DFT results

HfO2 (#29), diffusion of interstitial silver, path: the lowest for long-range travel along one line, charge 0 by HSE (remark: a rival form or path lies close; the supercell may bias an open shell's anisotropy; not checked against measurements) => slope of migration energy vs. tensile biaxial strain in the (001) plane -169 meV/%, strain coefficient of the migration energy under uniaxial tension along [100] -47 meV/%